Computed values

Q: What does rVV10 give for the point defect P_{Se} (site 1 of 6) in Mo3NbSe6Te2 (#1) (1 out of 12) (remark: doubtful: it relaxed to a cell whose proportions differ from the given one's by over 8%)?
A: The substitution energy is 0.98 eV.

Q: What does PET-OMat-S+D3(BJ) (machine-learned potential) give for the point defect Ru_{Ta} in M-type TaYO4 (1 out of 4)?
A: The substitution energy is 7.87 eV.

Task: estimate the WC result for the point defect Na_{Ti} in rhombohedral TiBaO3 (1 out of 7) (remark: doubtful: it includes the strain energy of another functional's geometry).
Answer: substitution energy 9.85 eV

Q: What does BEEF-vdW give for vanadium on the Ta site (site 1 of 2) in Ta3HfC4 (#139) (1 out of 12) (remark: doubtful: it includes the strain energy of another functional's geometry)?
A: The substitution energy is 0.72 eV.

Task: estimate the LDA result for Cd substituting for Ga (2-fold site) in CoGa5 (I4/mcm) (1 in 20) (remark: doubtful: it includes the strain energy of another functional's geometry).
Answer: substitution energy 0.94 eV

Task: estimate the r2SCAN result for the point defect Ge_{C} (next to 4 Si) in Ti2Si3C5 (#44) (1 out of 25).
Answer: substitution energy 2.67 eV

Task: estimate the r2SCAN result for the point defect Pb_{Bi} in BiGaSr4 (#15) (1 out of 4).
Answer: substitution energy 0.73 eV

Q: What does SevenNet-0 (machine-learned potential) give for the point defect Ge_{As} in Al2InAs2Sb (#119) (1 out of 10)?
A: The substitution energy is 0.76 eV.

Q: What does LAK give for the point defect Ga_{Ge} (6-fold site) in ordered Sn0.4Ge0.6S0.2Te0.8 (#8) (1 out of 9) (remark: doubtful: it includes the strain energy of another functional's geometry)?
A: The substitution energy is -0.04 eV.

Task: estimate the vdW-DF-C09 result for the point defect Al_{Zn} in MnZn2AgS4 (#121) (1 out of 8) (remark: doubtful: it includes the strain energy of another functional's geometry).
Answer: substitution energy -1.30 eV

Q: What does PBEsol give for Cl substituting for O (next to 2 Bi and 1 In) in InBiO4 (Cmmm) (1 in 16)?
A: The substitution energy is 0.96 eV.

Q: What does r2SCAN give for a substitutional vanadium dopant in Pd (#225) (1 out of 27)?
A: The substitution energy is -1.79 eV.